Calculations on a neutral indium antisite on the yttrium site (In(Y)) in YSc2In3N6 [No. 99] (48 atoms per supercell, pure elements as reference) with r2SCAN+D3(BJ)-ATM yield a formation energy of 3.9 eV.